Crystal & Space group & System & Method & Remark & Highest-frequency Γ mode without LO–TO splitting [cm^-1] \\
\hline
Ag2HgGeSe2Te2 & Fmm2 & -1.5% uniaxial strain along [100] & SG4 & without LO-TO splitting & 243 \\